Within a collision-limit estimate on ωB97M(2)//PBE0-D3(BJ), the gas-phase reaction [Li(OEt)]2 → 2 Li(OEt) (remark: not checked against measurements) is found to have a log₁₀ of the upper-bound high-pressure-limit rate coefficient in s⁻¹ at 200 °C of -7.5, a log₁₀ of the upper-bound high-pressure-limit rate coefficient in s⁻¹ at 300 °C of -2.9 and a log₁₀ of the upper-bound high-pressure-limit rate coefficient in s⁻¹ at 400 °C of 0.3. Within a collision-limit estimate on ωB97M(2)//PBE0-D3(BJ), the gas-phase reaction Hf(SiMe3)(OMe)3 → Hf(OMe)3 + SiMe3 (remark: not checked against measurements) is found to have a log₁₀ of the upper-bound high-pressure-limit rate coefficient in s⁻¹ at 200 °C of -9.0, a log₁₀ of the upper-bound high-pressure-limit rate coefficient in s⁻¹ at 300 °C of -3.8 and a log₁₀ of the upper-bound high-pressure-limit rate coefficient in s⁻¹ at 400 °C of -0.1. the gas-phase reaction Cr(CO)5(NH3) → Cr(CO)4(NH3) + CO was studied in a collision-limit estimate on PBE0-D3(BJ) (remark: not checked against measurements), where its log₁₀ of the upper-bound high-pressure-limit rate coefficient in s⁻¹ at 200 °C equals 1.3, its log₁₀ of the upper-bound high-pressure-limit rate coefficient in s⁻¹ at 300 °C equals 4.4 and its log₁₀ of the upper-bound high-pressure-limit rate coefficient in s⁻¹ at 400 °C equals 6.5. the gas-phase reaction VCl3(NiPr2) → VCl3 + NiPr2 was studied in a collision-limit estimate on r2SCAN-D4//PBE0-D3(BJ) (remark: not checked against measurements), where its log₁₀ of the upper-bound high-pressure-limit rate coefficient in s⁻¹ at 200 °C equals -11.2, its log₁₀ of the upper-bound high-pressure-limit rate coefficient in s⁻¹ at 300 °C equals -5.7 and its log₁₀ of the upper-bound high-pressure-limit rate coefficient in s⁻¹ at 400 °C equals -1.9. Within a collision-limit estimate on PBE0-D3(BJ), the gas-phase reaction Cu(Me-amd)2 → Cu(Me-amd) + Me-amd (Me-amd: N,N'-dimethylacetamidinato) (remark: not checked against measurements) is found to have a log₁₀ of the upper-bound high-pressure-limit rate coefficient in s⁻¹ at 200 °C of -11.7, a log₁₀ of the upper-bound high-pressure-limit rate coefficient in s⁻¹ at 300 °C of -6.2 and a log₁₀ of the upper-bound high-pressure-limit rate coefficient in s⁻¹ at 400 °C of -2.3. Within a collision-limit estimate on r2SCAN-D4//PBE0-D3(BJ), the gas-phase reaction InF3(OMe2) → InF3 + Me2O (remark: not checked against measurements) is found to have a log₁₀ of the upper-bound high-pressure-limit rate coefficient in s⁻¹ at 200 °C of 4.7, a log₁₀ of the upper-bound high-pressure-limit rate coefficient in s⁻¹ at 300 °C of 6.9 and a log₁₀ of the upper-bound high-pressure-limit rate coefficient in s⁻¹ at 400 °C of 8.4. the gas-phase reaction TiF(NMe2)3 → Ti(NMe2)3 + F was studied in a collision-limit estimate on ωB97M-V//PBE0-D3(BJ) (remark: not checked against measurements), where its log₁₀ of the upper-bound high-pressure-limit rate coefficient in s⁻¹ at 200 °C equals -49.4, its log₁₀ of the upper-bound high-pressure-limit rate coefficient in s⁻¹ at 300 °C equals -37.8 and its log₁₀ of the upper-bound high-pressure-limit rate coefficient in s⁻¹ at 400 °C equals -29.6. the gas-phase reaction ZnMe(NHMe) → ZnMe + NHMe was studied in a collision-limit estimate on r2SCAN-D4//PBE0-D3(BJ) (remark: not checked against measurements), where its log₁₀ of the upper-bound high-pressure-limit rate coefficient in s⁻¹ at 200 °C equals -15.1, its log₁₀ of the upper-bound high-pressure-limit rate coefficient in s⁻¹ at 300 °C equals -9.4 and its log₁₀ of the upper-bound high-pressure-limit rate coefficient in s⁻¹ at 400 °C equals -5.3. the gas-phase reaction SbCl2(OtBu) → SbCl2 + OtBu was studied in a collision-limit estimate on r2SCAN-D4//PBE0-D3(BJ) (remark: not checked against measurements), where its log₁₀ of the upper-bound high-pressure-limit rate coefficient in s⁻¹ at 200 °C equals -12.1, its log₁₀ of the upper-bound high-pressure-limit rate coefficient in s⁻¹ at 300 °C equals -6.6 and its log₁₀ of the upper-bound high-pressure-limit rate coefficient in s⁻¹ at 400 °C equals -2.7. Within a collision-limit estimate on CCSD(T)//PBE0-D3(BJ), the gas-phase reaction OsO → Os + O (remark: not checked against measurements; spin-orbit coupling is treated only roughly; a ground state's spin is unsure; the program warned about an electronic state) is found to have a log₁₀ of the upper-bound high-pressure-limit rate coefficient in s⁻¹ at 200 °C of -31.5, a log₁₀ of the upper-bound high-pressure-limit rate coefficient in s⁻¹ at 300 °C of -23.3 and a log₁₀ of the upper-bound high-pressure-limit rate coefficient in s⁻¹ at 400 °C of -17.4. the gas-phase reaction [Ba(OtBu)2]2 → 2 Ba(OtBu)2 was studied in a collision-limit estimate on r2SCAN-D4//PBE0-D3(BJ) (remark: not checked against measurements), where its log₁₀ of the upper-bound high-pressure-limit rate coefficient in s⁻¹ at 200 °C equals -1.2, its log₁₀ of the upper-bound high-pressure-limit rate coefficient in s⁻¹ at 300 °C equals 2.9 and its log₁₀ of the upper-bound high-pressure-limit rate coefficient in s⁻¹ at 400 °C equals 5.8. the gas-phase reaction InCl2(OSiH3) → InCl(OSiH3) + Cl was studied in a collision-limit estimate on ωB97M-V//PBE0-D3(BJ) (remark: not checked against measurements), where its log₁₀ of the upper-bound high-pressure-limit rate coefficient in s⁻¹ at 200 °C equals -23.2, its log₁₀ of the upper-bound high-pressure-limit rate coefficient in s⁻¹ at 300 °C equals -16.2 and its log₁₀ of the upper-bound high-pressure-limit rate coefficient in s⁻¹ at 400 °C equals -11.3.